Computed values

a pair of neutral Lu atoms in vacuum (unrestricted formalism, lowest electronic state obtained) was studied in scalar-relativistic r2SCAN, where its number of excess majority-spin electrons at a distance of 1.5 Å equals 4, its number of excess majority-spin electrons at a distance of 1.6 Å equals 4, its number of excess majority-spin electrons at a distance of 1.8 Å equals 4, its number of excess majority-spin electrons at a distance of 2 Å equals 0.00 and its number of excess majority-spin electrons at a distance of 2.4 Å equals 4.
Within scalar-relativistic Hartree-Fock, an isolated pair of neutral Hf and Tl atoms (lowest electronic state found, spin-unrestricted) (remark: unlike r2SCAN's) is found to have a number of excess majority-spin electrons at a distance of 0.7 Å of 5, a number of excess majority-spin electrons at a distance of 0.8 Å of 5, a number of excess majority-spin electrons at a distance of 0.9 Å of 5, a number of excess majority-spin electrons at a distance of 1 Å of 5, a number of excess majority-spin electrons at a distance of 1.6 Å of 5 and a number of excess majority-spin electrons at a distance of 1.8 Å of 3.